First-principles data

compound, space group, functional, result
AgIn, "P-6m2, no. 187", DFT (PBEsol), "mean density of states in a window of roughly ±0.2 eV centred on EF 0.268 states/eV per atom; average Fermi velocity 11.63 10⁵ m/s; unscreened plasma energy averaged over polarisation directions 7.479 eV; ωp (basal plane) 7.518 eV; ħω_p,c 7.402 eV; mean ρ0 × λ over crystal directions 11.34 10⁻¹⁶ Ω m²"
Cu3Au-type ZrIr3, -, TPSS, mean density of states in a window of roughly ±0.2 eV centred on EF 0.664 states/eV per atom; average Fermi velocity 5.277 10⁵ m/s
Pt5AlP, "P4/mmm, no. 123", DFT-LDA, mean density of states in a window of roughly ±0.2 eV centred on EF 0.136 states/eV per atom
CuAl3, "P4/mmm, no. 123", DFT-LDA, mean density of states in a window of roughly ±0.2 eV centred on EF 0.283 states/eV per atom; average Fermi velocity 10.55 10⁵ m/s